Mn3CoNiB5 (Cmcm); r²SCAN; mean atomic volume: 8.2 A^3/atom
FeBi (C2/m); r2SCAN+rVV10; formation energy from the elements: 0.08 eV atom⁻¹
MgScZrN3 (Cmcm); r²SCAN; volumetric mass density: 4.91 g/cm3; energy relative to competing phases: 7 meV atom⁻¹; atomization energy per atom: 6.09 eV atom⁻¹
KV2NSe2 (P4/mmm); r²SCAN; net spin moment: 0.00 μB/atom
GdInO2 (C2/m); r²SCAN (remark: the magnetic order is undecided); net spin moment: 0.00 μB/atom
Fe3Pd (Pm-3n); r²SCAN; formation energy from the elements: -0.01 eV atom⁻¹
NiO (P63/mmc); r2SCAN+rVV10; volumetric mass density: 6.88 g/cm3; energy relative to competing phases: 70 meV atom⁻¹; atomization energy per atom: 5.02 eV atom⁻¹ [experimental value: NiO (Fm-3m): cohesive energy = 4.8 eV per atom; NiO (halite, Fm-3m): density = 6.85 g/cm³ (calculated from molar volume)]
CaCu3Ge4O12 (Im-3); r2SCAN+U; mean atomic volume: 9.4 A^3/atom
Sr5Sn2Ge (I4/mcm); r²SCAN; volumetric mass density: 4.40 g/cm3; energy relative to competing phases: 69 meV atom⁻¹; atomization energy per atom: 3.10 eV atom⁻¹; total DOS at the Fermi energy: 0.43 per eV per atom
Cu2SiO3(SeO3) (C2); r2SCAN+rVV10; formation energy from the elements: -1.40 eV atom⁻¹
TaMoMn4Al2 (P4/mmm); r²SCAN; formation energy from the elements: -0.18 eV atom⁻¹
NbO2 (I4/mmm); r2SCANh; net spin moment: 0.00 μB/atom